Task: estimate the r²SCAN+rVV10 result for silicon-doped wurtzite ZnO (2.08% of the cation sites) with 2.08% compensating cation vacancies (stress-free, one quasi-random Zn46SiO48 cell, lowest unconstrained path found for polarization reversal in 48 formula units) (remark: not checked against measurements).
Answer: switching barrier 59.2 meV per formula unit

Q: What does DFT-r2SCAN give for a defect pair of magnesium at the gallium position and silicon at the gallium position in hexagonal GaN (charge 0, C1 symmetry, local vibrational mode: the 9th highest of 9, in a phonon gap) (remark: its lab check passed, but had no case like this)?
A: The isotope shift of the harmonic wavenumber (³⁰Si in place of ²⁸Si at the defect's Si) is -5.7 cm-1 and the isotope shift of the harmonic wavenumber (¹⁵N in place of ¹⁴N at an N 1.79 Å from the defect's Si) is -1.8 cm-1.

Q: What does LC-ωPBE-D3(BJ)/SMD//B3LYP-D4 give for the aqueous reaction HF + C6H8O3Si (SMILES O[Si](O)(O)c1ccccc1) → SiF(OH)3 + C6H6 (SMILES c1ccccc1) (undissociated molecules at 1 mol/L in pure water, no explicit solvent) (remark: checked against only a few measurements; the continuum hydrates HF too weakly)?
A: The Gibbs energy of reaction at 25 °C is -138.0 kJ/mol.

Q: What does r²SCAN ΔSCF on r²SCAN+rVV10 geometries give for a C atom (in C16H36MgN4; bonded to 3 H and C; C-C 1.50 Å; one of 2 alike) of reacted bis(N,N'-diisopropylacetamidinato)magnesium (turned into C16H36MgN4 (with H2 from the slab, on O)) on α-cristobalite SiO₂(101) with 4.9 Q³ silanols/nm² (coverage 0.61 per nm²) (remark: not checked against measurements; other products may be lower)?
A: The core-level C 1s binding-energy shift (relative to C bonded to 3 H and C in gaseous Mg(iPr-amd)2, C-C 1.51 Å) is 1.11 eV, the initial-state part of the C 1s shift (relative to C bonded to 3 H and C in gaseous Mg(iPr-amd)2, C-C 1.51 Å) is 1.56 eV and the final-state (screening) part of the C 1s shift (relative to C bonded to 3 H and C in gaseous Mg(iPr-amd)2, C-C 1.51 Å) is -0.45 eV.

Task: estimate the PBE0-D3(BJ)//ωB97X-D3(BJ) result for gaseous Rh(CH3O)2Cl.
Answer: energy of the triplet relative to the singlet 11.1 kJ/mol

Task: estimate the PBEsol on HSE06 geometries result for a defect pair of silicon at the indium position and an indium-site vacancy in zincblende InP (F4̄3m, No. 216) (charge -1, spin 1/2, about C1 symmetry, nucleus: P with 4 In at 2.56 to 2.57 Å, 4.09 Å from the atom with the most spin) (remark: the isotropic part lacks core polarization; in a test radical the isotropic part was over 25% off the all-electron value).
Answer: isotropic ³¹P hyperfine coupling a 29.0 MHz and axial ³¹P hyperfine coupling b (A∥ = a + 2b) 17.3 MHz

Task: estimate the binary-encounter-Bethe (BEB) theory on G0W0 levels//ωB97X-D3(BJ) result for gaseous SiCl2(NHMe2) (name: dichloro(dimethylamine)silicon) (remark: this method missed its lab check).
Answer: peak total electron-impact ionization cross section 19.3 Å²

Task: estimate the LAK on r²SCAN geometries result for an In atom (bonded to 6 O at 2.12 to 2.36 Å) in amorphous In-Ga oxide (In:Ga = 2:1) (defect-free, quenched sample 4) (remark: such values missed their lab check, which had only other elements; a learned potential made the glass).
Answer: quadrupole coupling C_Q of ¹¹⁵In -163 MHz

Q: What does DFT-HSE06 give for a normal Si–Si bond carrying an added S atom close to the Si(001)/SiO₂ interface (0.2 Å into the amorphous SiO2 from interface 2) (remark: one site in one model)?
A: The net spin moment (charge state +1) is 1 μB, the length of the S atom's shortest bond, to Si (charge state +1) is 2.186 Å, the intrinsic atomic orbital (IAO) charge of the S atom (charge state +1) is -0.28 e and the largest Hirshfeld spin of one atom, on Si (charge state +1) is 0.51 μB.

Q: What does r²SCAN+rVV10 give for the band of the scissor of CH2 bonded to C and Ru (one mode per cell) at the reacting site after the step Pt(MeCp)Me3 → C9H15Pt* + H* (Pt(MeCp)Me3 dissociates at a C-H bond of the ring's methyl) on (2×2)-O/Ru(0001), 0.25 ML in hcp hollow sites (1.0 nm² cell) (remark: such values missed their lab check in r2SCAN+rVV10; the product may have lower forms)?
A: The harmonic wavenumber is 1401 cm-1 and the harmonic wavenumber with D in place of H is 1032 cm-1.

Task: estimate the HSE06 on r²SCAN geometries result for a Ga atom (bonded to 4 O; to 5 O without the defect; 3.43 Å from the defect) at an O vacancy holding one H (charge -1; as H on metal; the missing O was bonded to 1 In and 2 Ga; nearest metals In at 1.8 Å, Ga at 2.0 Å, Ga at 2.2 Å, Ga at 3.3 Å and Ga at 3.5 Å) in amorphous indium-gallium oxide (1:5 In:Ga) (remark: such values missed their lab check; a learned potential made the glass; metals trap two of the electrons, and in HSE06 such forms are almost never as stable as charge +1; the sign means little, as η is near 1).
Answer: quadrupole coupling C_Q of ⁷¹Ga 14.9 MHz

Task: estimate the optB88-vdW//rev-vdW-DF2 result for the reaction Mo((CH3)3CN)2(N(CH3)2)2* → Mo((CH3)3CN)2(CH3NCH2)(N(CH3)2)* + H* on Mo(110) precovered with 4.6 CN per nm² (1.75 nm² cell) (remark: the same calculation in rev-vdW-DF2 missed its lab check on clean surfaces' barriers; the surface itself rearranges; the layer rearranges into a higher form than its reference, and a lower one may exist).
Answer: activation barrier from the adsorbed reactant 0.64 eV and energy of the transition state relative to the gas-phase reactant -1.79 eV

Task: estimate the B3LYP-D4/C-PCM result for the second transition structure along the aqueous pathway for H₃PO₄-facilitated Si–N scission by water in silicon nitride modeled as a Si(NH₂)(OH)₂-NH₂ cluster (3 further explicit waters, etchant at 1 mol/L, associative path; at this point: 2 H transfers).
Answer: Si-N distance (bond to the leaving group) 1.761 Å and magnitude of the imaginary frequency 681 cm-1

Task: estimate the DFT-r2SCAN result for an O atom (bonded to 3 In; to 4 In without the defect; 2.89 Å from the defect) at an O vacancy holding two H (charge 0; as two H on metals; the missing O was bonded to 2 In and 1 Zn; nearest metals Zn at 1.9 Å, In at 2.2 Å, In at 2.4 Å, Zn at 3.2 Å and In at 3.4 Å) in amorphous indium-zinc oxide (5:1 In:Zn) (remark: such values missed their lab check; a learned potential made the glass; the structure isn't a minimum in HSE06).
Answer: quadrupole coupling C_Q of ¹⁷O 4.22 MHz and field-gradient asymmetry η 0.50

Task: estimate the DFT-HSE06 result for a defect pair of fluorine at the oxygen position and magnesium at the hafnium position in monoclinic HfO₂ (charge 0, spin 1/2, on the O site with 3 Hf at a mean 2.08 Å, about C1 symmetry, nucleus: Mg with 1 F at 2.07 Å and 6 O at 2.13 to 2.40 Å, part of the defect, 2.17 Å from the atom with the most spin) (remark: this charge is never the stable one; the isotropic part lacks core polarization).
Answer: principal ²⁵Mg hyperfine value (smallest in size) 1.58 MHz, principal ²⁵Mg hyperfine value (middle in size) 2.38 MHz and principal ²⁵Mg hyperfine value (largest in size) 2.38 MHz

Q: What does transition-state theory on RPBE with PBEsol's prefactor give for a single Co adatom on Ti(0001) under 3% of biaxial compression (remark: not checked against measurements; probably depends on the cell's size; functionals disagree on its spin; the clean slab's structure differs between functionals)?
A: The rate per path of hopping in the easiest direction (25 °C) is 6.4e+08 s⁻¹, the rate per path of hopping in the easiest direction (100 °C) is 3.4e+09 s⁻¹, the rate per path of hopping in the easiest direction (250 °C) is 2.3e+10 s⁻¹ and the rate per path of hopping in the easiest direction (400 °C) is 6.6e+10 s⁻¹.

Task: estimate the TASK on r²SCAN geometries result for ZnO (P63mc) with La on 1.39% of the Zn sites (5.9×10²⁰ cm⁻³) (periodic array of neutral dopants, at the undoped r2SCAN lattice, no spin-orbit coupling) (remark: the same calculation in HSE06 missed its lab check).
Answer: Fermi level above the valence band edge 2.853 eV, rise of the absorption edge 0.880 eV, optical effective mass of the electrons 0.401 m_e and unscreened plasma energy 1.42 eV

Q: What does r²SCAN on HSE06 geometries give for a substitutional sodium impurity in C (Fd3̄m, No. 227) (charge -1, spin 1, about C2v symmetry, nucleus: C with 4 C at 1.52 to 1.55 Å, 2.25 Å from the atom with the most spin, mean of 4 alike)?
A: The net spin on the atom (in its Voronoi cell) is 0.038 electrons.

Q: What does LAK on r²SCAN geometries give for a Ga atom (bonded to 4 O; 3.44 Å from the defect) at an O vacancy holding one H (charge -1; as H on metal; the missing O was bonded to 2 In, 1 Ga and 1 Zn; nearest metals Ga at 2.1 Å, In at 2.2 Å, Zn at 2.2 Å, In at 2.4 Å and Zn at 3.2 Å) in amorphous In-Ga-Zn oxide (In:Ga:Zn = 1:3:2) (remark: such values missed their lab check; a learned potential made the glass; it may ionize in a larger cell; metals trap two of the electrons, and in HSE06 such forms are almost never as stable as charge +1)?
A: The quadrupole coupling C_Q of ⁷¹Ga is 14.2 MHz.

Q: What does r²SCAN ΔSCF on r²SCAN+rVV10 geometries give for an O atom (in O3Ru; bonded to Ru, and to Si of the surface; O-Ru 2.01 Å, O-surface Si 1.62 Å) of reacted RuO4 (split into O3Ru (on Co and Si) and O (on Co and Si)) on pristine CoSi₂(111) terminated by a complete Si–Co–Si triple layer (coverage 0.91 per nm²) (remark: its lab check passed, but had no case like this; other products may be lower)?
A: The core-level O 1s binding energy (from the Fermi level, calibrated to one measured line) is 529.26 eV.

Q: What does r²SCAN molecular dynamics give for the Sb primary knock-on atom (PKA) in Sb₂Te₃ (tetradymite structure, bonded to 6 Te, 140-atom cell at 0 K, at r2SCAN+rVV10's lattice, kicked along [-0.49 -0.51 1 -0.26], 24° from pointing at a bonded neighbour, on a line that passes 1.3 Å from the Te atom 2.9 Å ahead) (remark: not checked against measurements; there may be one vacancy fewer)?
A: The threshold displacement energy (for a Frenkel pair, not necessarily of the struck atom) is 12.5 eV.

Q: What does HSE06 ΔSCF give for an Al atom (bonded to 5 O at 1.75 to 1.96 Å; bonded to the added O; 2.8 Å into the amorphous Al2SiO5 from the interface at the Ga face (0001) of GaN) at a Ga dangling bond (backed by three N) with added OH (charge 0; 0.2 Å into the amorphous Al2SiO5 from the interface at the Ga face (0001) of GaN) in a stack of Al₂SiO₅ film on the GaN(0001) substrate (remark: atoms' shifts narrowly missed their lab check; one small model of the interface; the frozen core made Al's shifts 12% off in test molecules)?
A: The core-level Al 2p binding-energy shift (relative to the same atom without the defect) is 0.38 eV.

Task: estimate the RPBE on r²SCAN geometries result for the Al primary knock-on atom (PKA) in AlN (P6₃mc, No. 186) (wurtzite structure, bonded to 4 N, 192-atom cell at 0 K, kicked about 3° off [0001], 3° from pointing at a bonded neighbour, on a line that passes 0.1 Å from the N atom 1.9 Å ahead, one trajectory after a recoil of 106 eV) (remark: not checked against measurements).
Answer: energy stored in the relaxed damage 17.96 eV

Q: What does r²SCAN + T-matrix and Boltzmann transport give for cerium at the gallium position in ZnInGaO₄ (R3m, No. 160) (ordered model, charge +1, no free-carrier scattering, 1e20 defects/cm³) (remark: this method missed its lab check on dopants that give free carriers; the defect's scattering is probably a little low; the real, disordered material conducts heat much less well)?
A: The lattice thermal conductivity at 300 K (perpendicular to c) is 20.9 W/(m K) and the lattice thermal conductivity at 300 K (along c) is 14.8 W/(m K).

Task: estimate the DFT-PBEsol result for a defect pair of a substitutional aluminum impurity and a lattice vacancy in Ag (Fm3̄m, No. 225) (in the lowest form on its migration path) (remark: a rival form or path lies close; this method missed its lab check).
Answer: lowest principal value of the elastic dipole (positive if it expands the crystal) -5.9 eV, middle principal value of the elastic dipole (positive if it expands the crystal) -5.3 eV and highest principal value of the elastic dipole (positive if it expands the crystal) -5.3 eV

Task: estimate the DFT-HSE06 result for an O vacancy with added 2 H near the interface of orthorhombic Hf0.5Zr0.5O2(100) on amorphous SiO2 (0.6 Å into the amorphous SiO2 from interface 1) (remark: one site in one model; a metastable level; this method missed its lab check).
Answer: transition level above valence band of orthorhombic Hf0.5Zr0.5O2 (+2/+1) 4.78 eV and transition level above valence band of orthorhombic Hf0.5Zr0.5O2 (+1/0) 3.11 eV

Q: What does optB86b-vdW on r²SCAN geometries give for gallium at the hafnium position in HfC (Fm3̄m, No. 225) (remark: not checked against measurements)?
A: The solution energy (against bulk Ga and bulk Hf) is 5.93 eV.

Task: estimate the r²SCAN+rVV10 result for a Cl atom (in ClMoO2; bonded to Mo, and to Y of the surface) of reacted MoO2Cl2 (split into ClMoO2 (on O and Y) and Cl (on Y)) on hydroxylated (111)-oriented slab of bixbyite Y₂O₃ with 3.1 bridged OH groups per nm² (coverage 0.52 per nm²) (remark: other products may be lower).
Answer: bond length Cl-Mo 2.44 Å, bond length Cl-Y (to the surface) 2.91 Å and height above the adsorbate-free surface's top heavy atom 1.7 Å

Task: estimate the DFT (LDA) result for O-deficient, Eu-doped monoclinic ZrO₂ (P21/c), 12.5% of cation sites holding Eu and 3.12% of O sites empty for charge neutrality (stress-free, one quasi-random Zr28Eu4O62 cell) (remark: not checked against measurements).
Answer: shortest edge of the pseudocubic cell 5.144 Å, middle edge of the pseudocubic cell 5.200 Å and longest edge of the pseudocubic cell 5.284 Å

Q: What does r²SCAN+rVV10 give for a shorted capacitor of polar (Pca21) ZrO2 (001) between RuAl(110) electrodes (8 cation planes thick, CsCl-type RuAl strained to fit the film, abrupt single-domain model, polarization counted from cubic fluorite, polarized from bottom to top, with one O moved from the film's outermost layer into the electrode at the top interface, one per 80 Å², neutral cell) (remark: not checked against measurements)?
A: The distance from the emptied site to the nearest Zr (after relaxation) is 1.60 Å, the distance from the emptied site to the nearest Ru (after relaxation) is 2.40 Å, the distance from the emptied site to the nearest O (after relaxation) is 1.95 Å, the distance from the moved O to the nearest Ru (after relaxation) is 2.08 Å and the distance from the moved O to the nearest Al (after relaxation) is 1.85 Å.

Q: What does PBE0-D3(BJ)//ωB97X-D3(BJ) give for the protonolysis reaction Al(C₂H₅)₂(NH₂)(g) + NH₃(g) → Al(C₂H₅)(NH₂)₂(g) + C₂H₆(g) (remark: the same calculation in ωB97M-V missed its lab check on activation energies)?
A: The activation enthalpy at 298 K (from separated reactants, singlet path) is 19.8 kJ/mol.

Q: What does DFT-r2SCAN give for a free-standing 0.86 nm diameter [001] nanowire of PdSi (Pnma) (24 atoms per repeat, as Pd12Si12, 300 K, current along the wire) (remark: not checked against measurements; partly reconstructed from the ideal cut)?
A: The ballistic conductance (Fermi level shifted by -0.2 eV) is 2.27 G₀, the ballistic conductance (Fermi level shifted by -0.1 eV) is 3.09 G₀, the ballistic conductance (Fermi level shifted by +0.1 eV) is 1.99 G₀ and the ballistic conductance (Fermi level shifted by +0.2 eV) is 1.83 G₀.